Calculated properties

ZnCdGa4O8 [C2/m]; r²SCAN+D4; ZnGa2O4–CdGa2O4 mixing energy (Imma endmembers as reference): 12.52 meV/atom